| crystal | space group | functional | energy gap from the r2SCAN meta-GGA with spin-orbit interaction [eV] |
|---|---|---|---|
| orthorhombic I$_3$NaSn | Imm2 | r2SCAN with spin-orbit coupling | 1.54 |